AlAs in F-43m (under a constant hydrostatic pressure of 4 GPa, in shear on (111) along [11-2], other stresses relaxed, stress and strain counted from the hydrostatic state) was studied in r2SCAN, where its enthalpy of deformation (1.4% strain in shear) equals 0.5 meV/atom, its enthalpy of deformation (3.5% strain in shear) equals 2.9 meV/atom, its enthalpy of deformation (7% strain in shear) equals 11.0 meV/atom, its enthalpy of deformation (10.5% strain in shear) equals 23.7 meV/atom, its enthalpy of deformation (14% strain in shear) equals 40.3 meV/atom and its enthalpy of deformation (17.5% strain in shear) equals 60.0 meV/atom.
NbN in Fm-3m (under a constant hydrostatic pressure of 8 GPa, in tension along [111], other stresses relaxed, stress and strain counted from the hydrostatic state) was studied in r2SCAN (remark: in r2SCAN the structure is unstable, or nearly so, even before it's strained), where its enthalpy per atom at 11.2% tensile strain relative to zero strain equals 76.8 meV/atom, its enthalpy per atom at 12.5% tensile strain relative to zero strain equals 91.8 meV/atom, its enthalpy per atom at 15% tensile strain relative to zero strain equals 126.2 meV/atom, its enthalpy per atom at 17.5% tensile strain relative to zero strain equals 169.7 meV/atom, its enthalpy per atom at 20% tensile strain relative to zero strain equals 224.1 meV/atom and its enthalpy per atom at 22.5% tensile strain relative to zero strain equals 290.3 meV/atom.